tetragonal AuUAs2 (No. 129); SCAN+rVV10; net spin moment 0.57 μ_B/atom
tetragonal MnKF3 (No. 140), +1.5% [001] uniaxial strain; PBEsol (remark: not the ground state); net spin moment 1.00 μ_B/atom
triclinic NbMnCdZnO6 (No. 1), alternating spin-up and spin-down (100) planes; HISS; net spin moment 0.00 μ_B/atom
trigonal V2Se3 (No. 163); vdW-DF; net spin moment 0.80 μ_B/atom
monoclinic AlGa2Mn6 (No. 12); HSEsol; net spin moment 2.52 μ_B/atom
Cs2CaMn2Te4 (C2/m); r²SCANh; net spin moment 0.00 μ_B/atom
cubic GaMn3 (No. 221); AM05+SOC; net spin moment 2.24 μ_B/atom [measured: GaMn3 (D0_22, I4/mmm): saturation moment per atom = 0.1 μB]
monoclinic PdNi2Co4Fe (No. 6); r2SCAN; net spin moment 1.51 μ_B/atom
rhombohedral CrKF6 (No. 148), 120° spin spiral; LDA; net spin moment 0.00 μ_B/atom
cubic CoFeVTi (No. 216), ε_biax = -1.6% in the (001) plane; r2SCAN; net spin moment 0.45 μ_B/atom
MnCo7 (Im-3m); AM05; net spin moment 1.88 μ_B/atom
orthorhombic NiPt2Pd3Fe2 (No. 38), -4.5% [010] uniaxial strain, lateral dimensions fixed; SOGGA; net spin moment 0.94 μ_B/atom
rhombohedral AgCo (No. 166), at p = 6 GPa; LDA; net spin moment 0.80 μ_B/atom
VCo2Pt (P4/mmm); r²SCAN-L (remark: doubtful); net spin moment 0.22 μ_B/atom
CrSiO3 (Pmma); r²SCAN+rVV10 (remark: not the ground state); net spin moment 0.80 μ_B/atom
cubic PtFeMnTi (No. 216), ε_biax = +0.75% in the (001) plane; PBEsol; net spin moment 1.24 μ_B/atom